Crystal & System & Theory & Remark & Reaction energy of ligand uptake [eV] \\
\hline
fluorinated (-111) surface of monoclinic ZrO$_{2}$ with 18.0 F atoms per nm² & reaction ZrCl* + F* + HCl(g) → ZrCl2* + HF(g) at a top Zr atom (originally bonded to 6 F; already out on the surface, 6.4 Å from its lattice site), reconstructed surface, 1.33 nm² cell & ωB97M-V//r2SCAN+rVV10 & not checked against measurements; the surface has many rebuilt forms, and lower ones may exist; the surface is metastable, as it has a lower form & 0.26 \\